DFT results

| crystal | space group | method | remark | formation energy from the elements [eV/atom] |
|---|---|---|---|---|
| InLiNa2Br2Cl4 | P1 | vdW-DF3-opt1 | doubtful: it includes the strain energy of another functional's geometry | -1.65 |